First-principles data

Within LDA, a hexagonal V₂SiN₂S₂(11-20) slab [P-6m2] (t_film = 7.5 Å) is found to have an electron affinity of 5.6 eV. Within HISS+SOC, the (11-20) surface of RbLiGeF6 [P312] (7.8 Å film) is found to have an electron affinity of 2.6 eV.